With LAK on r2SCAN geometries, we obtain for a Ga atom (bonded to 5 O at 1.84 to 2.29 Å) in amorphous InGaZnO$_4$ with a low mass density of 5.24 g cm⁻³ (undefected host, quenched structure no. 3) (remark: such values missed their lab check; a learned potential made the glass) a ⁷¹Ga quadrupolar coupling constant C_Q of -8.6 MHz.